{"compound": "CH₂NCH₂/Ir(111) adsorption system", "method": "rev-vdW-DF2", "shortest C-Ir distance (adsorbate C, surface Ir) [Å]": 2.14, "shortest N-Ir distance (adsorbate N, surface Ir) [Å]": 2.09, "intramolecular C–H bond length of the adsorbed species [Å]": 1.10, "intramolecular C–N bond length of the adsorbed species [Å]": 1.41}
{"compound": "SiH on O-precovered Ru(0001) (11.8 O/nm²)", "system": "1.02 nm² surface supercell", "method": "RPBE//rev-vdW-DF2", "remark": "the same calculation in rev-vdW-DF2 missed its lab check on clean surfaces", "E_f (vs. SiH₄(g), H₂(g)) [eV]": -0.12, "change in adsorption energy relative to the clean surface (positive = weaker binding) [eV]": 1.10}
{"compound": "WN(0001)/w-AlN(0001)/WN(0001) junction in short circuit with N termination of both electrodes", "system": "8-cation-layer film, WN (NiAs structure) strained to the film lattice, abrupt monodomain model, polarization pointing from the first layer to the last", "method": "r²SCAN+rVV10", "remark": "not checked against measurements; an electrode reconstructed", "layer-averaged cation Bader charge (cation layer 7) [e]": 2.40, "layer-averaged cation Bader charge (cation layer 8) [e]": 2.41}
{"compound": "initially bare Cu(100), after adsorbing 7.9 Cl per nm²", "system": "removal of one surface atom as Cu(g), 1.01 nm² cell", "method": "r²SCAN+rVV10", "remark": "not checked against measurements; an upper bound", "minimum removal energy over the sites sampled, any ligands coming from the surface [eV]": 4.44}
{"compound": "amorphous Al₂O₃ with 7.2 OH groups/nm²", "system": "surface O atom (bonded to H and 2 Al; donating an H bond to O; 2.5 Å below the adsorbate-free surface's top heavy atom) beside intact adsorbed AlMe3, areal coverage of 0.90 per square nanometer", "method": "HSE06 ΔSCF on r²SCAN+rVV10 geometries", "remark": "its lab check passed, but had no case like this; one small patch, and a learned potential made the glass; the surface is metastable, as it has a lower form; at best metastable, as a reacted form is lower; a bond of the surface opens", "O 1s core ionization energy (relative to the vacuum level of the surface with no adsorbate, calibrated using one experimental peak) [eV]": 537.96, "O 1s binding energy shift relative to the substrate peak [eV]": 1.97}
{"compound": "a-InGaZnO₄ obtained at a quenching rate of 270 K ps⁻¹", "system": "In atom (with a share of the trapped electrons; neighbours O at 2.22, 2.32 and 2.52 Å; nearest metal Zn at 3.06 Å; 3.89 Å from the defect) at interstitial H (charge -1; as a hydroxyl; nearest metals Zn at 2.4 Å, Ga at 2.4 Å, Ga at 2.8 Å, Ga at 3.4 Å and Ga at 3.6 Å)", "method": "r2SCAN", "remark": "not checked against measurements; a learned potential made the glass; metals trap two of the electrons, and in HSE06 such forms are almost never as stable as charge +1; includes a lasting rearrangement of the glass; without the cell's charged background, about 0.2 eV higher per unit of positive charge; with the core hole its sign may differ", "initial-state In 1s binding energy relative to the average for indium in the defect-free film [eV]": 0.45, "change in the atom's initial-state In 1s binding energy on introducing the defect [eV]": 0.64}
{"compound": "gaseous Ti(OH)4", "system": "name: tetrahydroxotitanium", "method": "binary-encounter-Bethe (BEB) theory on Hartree-Fock orbitals with an ωB97M-V threshold", "remark": "not checked against measurements; Hartree-Fock's electronic state may differ from DFT's", "σ_ion (total, electron impact, 100 eV) [Å²]": 10.4, "σ_ion (total, electron impact, 200 eV) [Å²]": 9.05, "σ_ion (total, electron impact, 500 eV) [Å²]": 5.70, "σ_ion (total, electron impact, 1000 eV) [Å²]": 3.56}
{"compound": "substrate-free ZrO₂ film with a thickness of 8 cation layers, cut parallel to the (011) plane of the polar Pca21 crystal", "system": "polarization along c, NH substituted for O on both surfaces, 3 per surface per 38 Å² cell", "method": "r²SCAN+rVV10", "remark": "not checked against measurements; it may have no barrier to the lower form; only metastable", "(d_1,2 − d_bulk)/d_bulk for cation planes numbered from the +P face [%]": -15.6, "(d_2,3 − d_bulk)/d_bulk for cation planes numbered from the +P face [%]": 4.8, "(d_3,4 − d_bulk)/d_bulk for cation planes numbered from the +P face [%]": 4.6, "(d_4,5 − d_bulk)/d_bulk for cation planes numbered from the +P face [%]": -1.5, "(d_5,6 − d_bulk)/d_bulk for cation planes numbered from the +P face [%]": -1.8, "(d_6,7 − d_bulk)/d_bulk for cation planes numbered from the +P face [%]": 5.9}
{"compound": "cubic Si", "space_group": "Fd3̄m, No. 227", "system": "interstitial fluorine atom at a pure-edge Lomer dislocation, Burgers vector 1/2⟨110⟩, line along ⟨110⟩, glide plane (001), core structure: 5/7 ring, one defect per 15.4 Å of line", "method": "r2SCAN", "remark": "this method missed its lab check; the crystal between the cell's cores is strongly sheared", "defect–dislocation binding energy at EF = EV + 0.21 eV, positive for attraction [eV]": 1.16, "defect–dislocation binding energy at EF = EV + 0.54 eV, positive for attraction [eV]": 1.42}
{"compound": "Ru/Si-terminated CsCl-structured RuSi(110) with adsorbed cyclo[C(CH₂CH₃)(SiCl₃)CHCHCHCH]", "method": "rev-vdW-DF2", "remark": "this method missed its lab check", "adsorption energy E_ads (negative = bound) [eV]": -1.00, "energy of formation from CH₄(g), SiH₄(g), HCl(g) and H₂(g) [eV]": 3.65}
{"compound": "hexagonal palladium silicide Pd₂Si", "space_group": "P6̄2m, No. 189", "system": "palladium atoms randomly occupying silicon lattice sites, 3.2 defects per 100 lattice sites, i.e. 10% of the Si sublattice", "method": "PBEsol", "remark": "many defects may have changed form on relaxing", "DOS at EF [states/(eV atom)]": 0.33}
{"compound": "wurtzite AlN", "space_group": "P6₃mc, No. 186", "system": "Ca_Al center, overall spin moment 2 μB when the defect charge is +1, 1 μB when it is 0", "method": "r2SCAN", "remark": "this method missed its lab check", "(+/0) thermodynamic transition level above the valence band edge [eV]": 0.04, "(+/0) thermodynamic transition level below the conduction band edge [eV]": 4.87}
{"compound": "gaseous Hdmpd", "system": "name: 2,4-dimethyl-1,3-pentadiene", "method": "CCSD(T)//ωB97X-D3(BJ)", "vertical ionization energy [eV]": 8.62, "IE_ad [eV]": 8.10}
{"compound": "1.3×10²¹ cm⁻³ Sb-doped SiC (polytype 4H, P63mc, Si-site dopant fraction 2.78%)", "system": "ordered array of neutral impurities on quasi-cubic (k) sites, 4 nearest-neighbor C, pure host's r2SCAN lattice, local symmetry 3m, spin-orbit coupling neglected", "method": "TASK on r²SCAN geometries", "remark": "not checked against measurements; another form is close in energy, and other methods may prefer it", "dopant-induced VB edge shift (host-core reference) [eV]": -0.050, "unfolded weight at the valence band edge Ev [%]": 99, "projection of the VBM state onto Sb [%]": 1.1, "shift of the conduction band minimum on doping, referenced to the host atomic cores [eV]": -0.132, "retained spectral weight at the conduction band minimum (CBM) [%]": 99, "proportion of the CBM wavefunction residing on Sb [%]": 7.3}
{"compound": "adsorbed OH on Si-terminated TaSi₂(101̄2)", "method": "r²SCAN+rVV10//rev-vdW-DF2", "remark": "the same calculation in rev-vdW-DF2 missed its lab check", "E_f (vs. H₂O(g), H₂(g)) [eV]": -1.26}
{"compound": "alpha-quartz SiO₂", "space_group": "P3₂21, No. 154", "system": "(Ge_Si–C_Si) defect complex, charge +1, C1 symmetry, local vibrational mode: the highest of 2", "method": "HSE06 at r²SCAN's lattice", "remark": "its lab check passed, but had no case like this", "harmonic wavenumber [cm-1]": 1567}
{"compound": "Si–F hydrolysis of Si(OH)₃-F (aqueous, NH₃-assisted)", "system": "associative pathway, 3 additional explicit waters, etchant concentration 1 mol/L", "method": "ωB97M-V/SMD//B3LYP-D4", "remark": "this method missed its lab check", "Gibbs energy change ΔG for forming the prereaction complex from the separated reactants at 25 °C [kJ/mol]": 14.3, "relative Gibbs energy of TS1 (Si-O formation, 25 °C, separated reactants taken as zero) [kJ/mol]": 36.5, "Gibbs free energy of the first intermediate (adduct) relative to the separated reactants at 25 °C [kJ/mol]": 24.2, "Gibbs free energy change from the isolated reactants to the second transition state (hydrogen transfer) at 25 °C [kJ/mol]": 29.4, "Gibbs free energy change from the separated reactants to the second intermediate, an adduct, at 25 °C [kJ/mol]": 10.9, "relative Gibbs energy of TS3 (Si-F scission, 25 °C, separated reactants = 0) [kJ/mol]": 30.9}
{"compound": "gaseous [Ca(NEt2)2]2", "method": "PBE0-D3(BJ)", "dipole moment [D]": 7.60, "E_HOMO [eV]": -4.19, "calculated HOMO/LUMO gap, ΔEH-L [eV]": 3.01, "E_ZPVE [kJ/mol]": 1445.4, "molar entropy under standard conditions of pressure, 298 K [J/(mol K)]": 828, "harmonic frequency of the mode with the highest IR intensity [cm-1]": 2879}
{"compound": "polar orthorhombic (Pca2_1) Hf₀.₅Zr₀.₅O₂, Y on 6.25% of cation sites, Ce on 3.12% of cation sites, compensating O vacancies on 1.56% of O sites", "system": "no applied stress, one quasirandom Zr₁₅Hf₁₄Y₂CeO₆₃ supercell, single-domain homogeneous reversal, Pbcm-mediated, O crossing from one side of the cation planes to the other", "method": "LDA", "remark": "not checked against measurements", "energy barrier for polarization reversal [meV per formula unit]": 146.2, "total energy change on polarization reversal with the dopant configuration frozen [meV per formula unit]": 15.2, "ferroelectric polarization Ps along c, half of the total reversal 2P_s [μC cm⁻²]": 68.1}
{"compound": "electron-induced dipolar dissociation of gaseous SiF(OH)₃ into F⁻ and Si(OH)₃⁺", "method": "r²SCAN-D4//ωB97X-D3(BJ)", "remark": "not checked against measurements", "0 K thermochemical limit for the reaction [eV]": 10.41}
{"compound": "first transition state in the wet etching of SiO₂ by F⁻(aq), modeled as Si-O bond breaking in the Si(OSiH₃)(OH)₂-OSiH₃ cluster", "system": "3 further explicit waters, etchant at 1 mol/L, associative path; at this point: Si-F forms", "method": "ωB97M-V/SMD//B3LYP-D4", "Si(central)–O(leaving) Wiberg index": 0.68, "q_IAO(central Si) [e]": 1.89, "leaving O atom charge (IAO) [e]": -1.02, "bond order (Wiberg) of the nascent Si–F bond": 0.22}
{"compound": "the reaction O2* → 2 O* on Al-terminated RuAl(100) precovered with 16.7 O per nm²", "system": "1.07 nm² cell", "method": "rev-vdW-DF2", "remark": "this method missed its lab check on clean surfaces' barriers; the surface itself rearranges; the layer rearranges into a lower form than its reference; the layer has a lower arrangement that the search missed; the barrier may be too high, as the path starts above the reactants' lowest state; counts from the reactant's rearranged layer; the top may be too high, as its layer is in a higher form than the reactant's; no saddle was found on the path", "energy of the highest point on the proposed reaction path with respect to the isolated adsorbed products [eV]": 8.27}
{"compound": "Zn/Hf co-substituted wurtzite Al₀.₆₇Sc₀.₃₃N with cation-site fractions of 8.33% Zn and 8.33% Hf", "system": "zero stress, single Al₂₄Sc₁₆Hf₄Zn₄N₄₈ SQS, monodomain state", "method": "r2SCAN", "remark": "not checked against measurements; functionals disagree widely", "e33 piezoelectric coefficient [C/m²]": 3.01}
{"compound": "clean, distorted cubic TaN(100) surface", "system": "C atom (bonded to 3 H and Si, and to Ta of the surface; one of 2 alike) of intact adsorbed SiMe3(NHSiMe3), areal coverage of 0.65 per square nanometer", "method": "RPBE ΔSCF on r²SCAN+rVV10 geometries", "remark": "not checked against measurements; the thin slab distorts; the surface is metastable, as it has a lower form; the slab is probably too thin, so it may be 0.4 eV off; at best metastable, as a reacted form is lower; the hole is probably overscreened in this small cell", "core-level C 1s binding-energy shift (relative to C bonded to 3 H and Si in gaseous SiMe3(NHSiMe3), after adding the adsorbate-free surface's work function) [eV]": -1.05}